Simulation summary

1. kesterite SnBeCu<sub>2</sub>Se<sub>4</sub>, (112)-oriented surface: r²SCAN (remark: may be polar) specific surface energy 0.46 J/m2
2. Re<sub>2</sub>CsO<sub>6</sub> in Cmmm, (010)-oriented surface: r²SCAN specific surface energy 0.28 J/m2
3. Nb<sub>6</sub>As<sub>5</sub>S<sub>4</sub> in P-62m, (0001)-oriented surface: r²SCAN specific surface energy 0.34 J/m2
4. IrScO<sub>4</sub> in P2<sub>1</sub>/c, (100)-oriented surface: r²SCAN specific surface energy 1.15 J/m2
5. ZrGe<sub>7</sub>O<sub>16</sub> in C2, (001)-oriented surface: GGA-PBEsol specific surface energy 1.58 J/m2
6. NaReN2 in P63/mmc, (0001) surface: r²SCAN+rVV10 (remark: may be polar) specific surface energy 2.72 J/m2
7. Pt<sub>4</sub>ErSr in F-43m, (311)-oriented surface: r²SCAN specific surface energy 1.34 J/m2
8. LiC32O4N2H33 in P1, (100) surface: r²SCAN+D4 specific surface energy 0.12 J/m2
9. URb<sub>2</sub>O<sub>4</sub> in I4/mmm, (001)-oriented surface: r²SCAN+rVV10 specific surface energy 0.26 J/m2
10. AlTa<sub>3</sub>Si<sub>5</sub> in C2, (130)-oriented surface: GGA-PBEsol specific surface energy 2.47 J/m2
11. AlPtBa in P-6m2, (10-11)-oriented surface: r²SCAN specific surface energy 0.63 J/m2
12. CuLaSb<sub>2</sub> in P4/nmm, (111)-oriented surface: GGA-PBEsol specific surface energy 0.91 J/m2